First-principles data

We ran DFT-HSE06 on O<sub>N</sub>-C<sub>N</sub> in wurtzite AlN (charge +1, spin 1/2, about C1 symmetry, nucleus: Al with 3 N at 1.86 to 1.89 Å and 1 C at 2.04 Å, 2.04 Å from the atom with the most spin) (remark: the isotropic part lacks core polarization) and found that its ²⁷Al principal hyperfine constant A<sub>ii</sub> (smallest in magnitude) is 31.0 MHz, its ²⁷Al principal hyperfine constant A<sub>ii</sub> (middle in magnitude) is 31.4 MHz and its principal ²⁷Al hyperfine coupling of largest magnitude is 87.2 MHz.